Relaxed structures from a DFT study of the gas-phase protolysis Co(EtCp)2 + HCOOH → Co(EtCp)(HCOO) + EtCpH; EtCpH: 1-ethylcyclopentadiene

They can include metastable forms and fragments. Learned potentials proposed many of the starting structures.

A free molecule (8 C, 1 Co, 10 H and 2 O atoms, quartet), relaxed in ωB97X-D3(BJ):
21
pbc="F F F"
Co 0.621 -0.856 0.788
C -2.051 1.253 -0.283
H -2.221 0.362 0.342
H -3.029 1.619 -0.632
H -1.611 2.035 0.357
C -1.134 0.921 -1.464
H -1.01 1.815 -2.1
H -1.606 0.155 -2.098
C 0.23 0.429 -1.05
C 0.836 -0.796 -1.436
H 0.387 -1.541 -2.095
C 2.115 -0.892 -0.804
H 2.829 -1.708 -0.919
C 2.308 0.292 -0.033
H 3.186 0.534 0.566
C 1.14 1.094 -0.171
H 0.972 2.06 0.307
O -1.024 -1.844 1.564
C -0.506 -1.707 2.71
H -1.038 -2.096 3.601
O 0.607 -1.129 2.85

A free molecule (8 C, 1 Co, 10 H and 2 O atoms, doublet), relaxed in ωB97X-D3(BJ):
21
pbc="F F F"
Co -0.001 -0.748 0.946
C 0.583 2.319 -0.892
H -0.408 2.789 -0.793
H 0.995 2.168 0.118
H 1.233 3.031 -1.425
C 0.503 0.992 -1.645
H 0.1 1.159 -2.661
H 1.515 0.579 -1.781
C -0.346 -0.05 -0.966
C -1.524 0.173 -0.188
H -1.959 1.142 0.054
C -1.952 -1.082 0.314
H -2.784 -1.252 0.998
C -1.094 -2.102 -0.229
H -1.159 -3.167 -0.009
C -0.124 -1.472 -1.032
H 0.703 -1.956 -1.553
O 1.7 -0.01 1.641
C 1.456 -0.629 2.719
H 2.16 -0.563 3.572
O 0.403 -1.321 2.81

The reactants' complex (15 C, 1 Co, 20 H and 2 O atoms, doublet), relaxed in ωB97X-D3(BJ):
38
pbc="F F F"
Co -1.305 0.055 0.088
C 0.096 -1.169 -3.233
H 0.357 -0.162 -2.872
H 0.952 -1.561 -3.804
H -0.748 -1.064 -3.932
C -0.256 -2.094 -2.07
H 0.634 -2.271 -1.444
H -0.547 -3.084 -2.464
C -1.371 -1.588 -1.193
C -2.423 -0.698 -1.572
H -2.512 -0.179 -2.525
C -3.244 -0.499 -0.436
H -4.103 0.169 -0.374
C -2.776 -1.363 0.619
H -3.21 -1.441 1.616
C -1.643 -2.049 0.145
H -1.031 -2.755 0.706
C 2.209 -1.241 0.912
H 3.11 -1.77 0.564
H 1.364 -1.946 0.888
H 2.383 -0.945 1.958
C 1.93 -0.017 0.045
H 1.892 -0.297 -1.02
H 2.769 0.693 0.145
C 0.659 0.709 0.397
C -0.016 1.664 -0.447
H 0.277 1.919 -1.466
C -1.132 2.164 0.251
H -1.869 2.871 -0.127
C -1.161 1.53 1.542
H -1.91 1.699 2.315
C -0.008 0.701 1.662
H 0.251 0.078 2.517
O 3.199 1.67 2.734
C 2.862 2.824 2.675
H 3.503 3.676 2.982
O 1.683 3.271 2.237
H 1.133 2.499 1.981
